Simulation summary

When Bi substituting for Zr (site 1 of 3) in Zr3MoAl2N2 in P3m1 (1 in 12) is calculated with r2SCAN, the a-axis length is 3.177 angstrom, the lattice constant c is 14.39 angstrom, the mean dopant-site bond length (CN = 3) is 2.703 angstrom and the relative variation of the volume per atom is 1.207 %.

We ran PBEsol on neutral antisite Cu on the Ti sublattice ($\mathrm{Cu_{Ti}}$) in Ti$_3$Cu$_4$Ge$_2$ in P31m (27-atom supercell, referenced to the pure elements) and found that its formation enthalpy is 1.94 eV.

We ran PBEsol on the (010) surface plane of NaSnF$_2$Br in P2$_1$/m (d$_{slab}$ = 8.1 Å) and found that its calculated E$_{gap}$ is 3.30 eV.

We ran rVV10 on In$_2$Al$_5$GaTe$_4$S$_4$ in Cm and found that its volume is 27.9 Å³ per atom.

When V$_3$C in Pmmn is calculated with LDA, the DOS within ~0.2 eV of E$_F$ is 0.622 states/eV per atom.

We ran r2SCAN on As substituting for S (site 2 of 2) in a sheet of ZrS2I2 (1 in 12) and found that its energy of substitution is 1.49 eV.

We ran r2SCAN on the (010) surface plane of Sc$_2$V$_2$O$_7$ in C2/m (d$_{slab}$ = 4.4 Å) and found that its surface formation energy is 1.53 J/m2.

We ran rev-vdW-DF2 on As substituting for Te in HfTaSe3Te in P3m1 (1 in 4) (remark: doubtful: it includes the strain energy of another functional's geometry) and found that its energy of substitution is 0.33 eV.

We ran PBEsol on the (100) surface of LaPdAgSn2 in P4/nmm (4.6 Å film) and found that its surface formation energy is 1.02 J/m2.

We ran HSE06 on SrAlGaS4 in I222 and found that its E$_f$ is -1.43 eV per atom.

We ran PBEsol on the (0001) surface plane of Y$_2$Pd$_6$B in R-3m (d$_{slab}$ = 9.3 Å) and found that its DOS within ~0.2 eV of E$_F$ is 0.394 states/eV per atom.

We ran HSE06 on a neutral missing Cu atom ($\mathrm{v_{Cu}}$) in LaCu$_2$Zn$_{10}$ in P-1 (simulation box of 26 atoms) and found that its DOS within ~0.4 eV of E$_F$ is 0.311 states/eV per atom.